First-principles data

| compound | symmetry | system | functional | remark | result |
|---|---|---|---|---|---|
| IrF adsorbed on an IrSi(011) slab (axes b < a < c), Si-terminated and precovered with 10.2 F per nm² | - | lateral cell area: 1.57 nm² | rev-vdW-DF2 | this method missed its lab check on clean surfaces; the surface itself rearranges; the layer rearranges into a lower form than its reference; the search may have missed a lower arrangement of the layer; may include a further rebuilding of the surface | reaction energy of formation from solid iridium, gaseous HF and gaseous H2 2.47 eV; change in adsorbate binding energy from the clean surface (positive = weakened, negative = strengthened) 1.83 eV |
| 4H-SiC | P63mc | Mg on Si's site next to Sc on Si's site, 4H polytype, charge 0, spin 3/2, on the hexagonal site of Si and the quasi-cubic site of Si, about Cs symmetry, nucleus: Sc with 4 C at 2.10 to 2.15 Å, part of the defect, 2.1 Å from the atom with the most spin | PBEsol on HSE06 geometries | the ground state is unsure | atomic spin population (Voronoi partitioning) 0.077 electrons |
| monoclinic ZrO2, space group P21/c, doped with scandium (12.5% of cation sites) and containing 3.12% compensating oxygen vacancies | - | polar-phase (001) in-plane lattice, ε_∥ = 0%, this phase in its lowest-energy epitaxial orientation, single quasirandom Zr28Sc4O62 supercell | r2SCAN+rVV10 | - | average effective coordination number of Sc 6.1; mean bond length at Sc sites 2.122 angstrom; average effective coordination number of Zr 6.5; mean bond length at Zr sites 2.131 angstrom; average effective coordination number of O 3.4; mean bond length at O sites 2.131 angstrom |
| cubic RuAl | Pm-3m | Sc diffusion via vacancies, begun from Sc on an Ru site and an Ru vacancy, lowest pair configuration with Sc relocated to an Al site | RPBE on r2SCAN geometries | not checked against measurements; the host rearranges differently round the pair and the lone vacancy | vacancy–solute binding energy, positive for attraction 0.08 eV |
| gas-phase ligand-exchange reaction TiBr4 + GeH4 → TiHBr3 + GeH3Br | - | - | transition-state theory with Eckart tunneling on ωB97M-V//ωB97X-D3(BJ) | not checked against measurements | log₁₀[k_∞(100 °C)/(cm³ molec⁻¹ s⁻¹)] -32.1; log₁₀[k_∞(200 °C)/(cm³ molec⁻¹ s⁻¹)] -27.9; log₁₀[k_∞(300 °C)/(cm³ molec⁻¹ s⁻¹)] -25.2; log₁₀[k_∞(400 °C)/(cm³ molec⁻¹ s⁻¹)] -23.3 |
| Ir(111), with a quarter layer of O in fcc hollows (2×2) | - | Si atom (bonded to 3 H, and to Ir of the surface) of intact adsorbed SiH3, coverage 0.98 per nm² | PBEsol ΔSCF on r2SCAN+rVV10 geometries | its lab check passed, but had no case like this; at best metastable, as a reacted form is lower | Si 2p3/2 binding energy (referenced to the Fermi level, calibrated to one measured line) 98.74 eV |
| alpha-Al2O3 | R-3c | interstitial Rh, charge 0, spin 1/2, about C1 symmetry, nucleus: O with 4 Al at 1.89 to 2.01 Å and 1 Rh at 2.41 Å, 2.41 Å from the atom with the most spin | HSE06 | the sign means little, as η is near 1 | quadrupolar coupling constant χ of oxygen-17 -1.57 MHz; EFG asymmetry parameter η 0.97 |
| reaction MoCp(CO)2* → MoCp(CO)* + CO* on Mo(111) | - | - | harmonic transition-state theory on RPBE//rev-vdW-DF2 | an adsorbate's ring lies on the surface, and has nearly left its metal; the saddle has no imaginary mode on a rigid slab | common logarithm of the rate constant of the back reaction in s⁻¹ per site, at 300 °C and unit coverages 8.0 |
| GaAs(110) (clean surface) | - | etch step (*As)2(*AsF)GaF → the surface without it + GaF(g) (GaF leaving; once the site has reacted with 1 F2), 1.35 nm² slab model | HSE06-D3(BJ)//r2SCAN+rVV10 | not checked against measurements; it's only for a move to another site | ΔE_r with products still adsorbed 1.61 eV |
| amorphous oxide with a metal composition of In:Ga:Zn = 4:1:1 | - | In atom (neighbours O at 2.04, 2.09, 2.15 and 2.16 Å; H at 1.86 Å; nearest metal Ga at 3.15 Å; 1.86 Å from the defect) at interstitial H (charge -1; as H on metal; nearest metals In at 1.9 Å, In at 2.0 Å, In at 2.7 Å, In at 2.9 Å and In at 3.5 Å) | HSE06 on r2SCAN geometries | such values missed their lab check, which had only other elements; a learned potential made the glass; usually not the lowest form at this charge | ¹¹⁵In quadrupole coupling C_Q (eQV_zz/h) 255 MHz; EFG asymmetry parameter η 0.05 |
| cubic BN | - | H interstitial defect, charge 0, C3v symmetry, atom: the defect's H, with 1 N and 1 B as neighbours | r2SCAN | - | bond angle θ(N-H-B) 180 °; d(H···N) to the closest acceptor that N–H points towards 2.07 angstrom; R(N···N) to the nearest acceptor faced by the N–H group 2.9 angstrom; θ(N-H...N) to the closest acceptor in front of the N-H bond 133 ° |
| aqueous cleavage of the In-O bond of In(OH)2(H2O)-OSn(OH)3 (a cluster model of an oxide of In, Ga, Zn or Sn, such as IGZO or ITO) by H2O2 (keeping its O-O bond) | - | +3 explicit H₂O, c(etchant) = 1 mol/L, metal first coordinates the entering group, alternative to the most favorable path found | ωB97M-V/C-PCM//B3LYP-D4 | this method missed its lab check; the metal has fewer neighbors than in many solids, so may react far more easily than its film; the metal may hold too few waters; ωB97M-V's barriers on metals are below measured ones; forms with a further bridge, which can be much lower, were left out | ΔG‡(25 °C, largest rise from reactants or any earlier minimum) 61.4 kJ mol⁻¹ |
| an α-In2Se3-type monolayer of Al2SSe2 (S-Al-Se-Al-Se from the bottom) | - | the polar form is the one with its fourfold metal below, in the reversed form with its fourfold metal above, on the polar form's lattice | HSE06 on r2SCAN+rVV10 geometries | not checked against measurements | E_VBM − E_vac(top) at 0.12 of the way from Γ to M -5.267 eV; E_C(M) − E_vac,top -2.691 eV |
| monoclinic HfO2 | P21/c | Sr on Hf's site next to Ta on Hf's site, charge -1 | r2SCAN | - | Bader charge of one O atom 1.3 Å from the defect center -1.24 e; Bader charge of one O atom 1.4 Å from the defect center -1.22 e; Bader charge of one O atom 2.4 Å from the defect center -1.26 e; q_Bader(O) for one atom 2.7 Å from the defect center (lower of 2 distinct values at this distance) -1.35 e; O QTAIM charge (single atom, 2.7 Å from the defect centre, higher-valued of 2 site types there) -1.28 e; Bader charge of one O atom 2.8 Å from the defect center -1.33 e |
| adsorbate-free Co(0001) | - | Zn atom (in C2H5Zn; bonded to C, and to 3 Co of the surface) of the adsorbed product of the step ZnEt2 → ZnEt* + Et*, at a coverage of 1.19/nm² | PBEsol ΔSCF on r2SCAN+rVV10 geometries | not checked against measurements; the product may have lower forms | work-function-corrected Zn 2p3/2 core-level shift relative to Zn bonded to 2 C in gaseous ZnEt2 (adsorbate-free surface Φ added) -2.17 eV |
| Ru_Mo at the (112)[1-10] symmetric tilt grain boundary in C11b MoSi2 | - | Γ = 1/0.82 atoms/nm² | PBEsol | not checked against measurements | E_seg at the most stable segregation site, relative to a substitutional site in bulk MoSi2 (negative if bound) -0.30 eV |